Computed values

| compound | space group | theory | surface energy [J m-2] |
|---|---|---|---|
| CdSiBi2 (114) | I-42d, No. 122 | r2SCAN+rVV10 | 0.52 |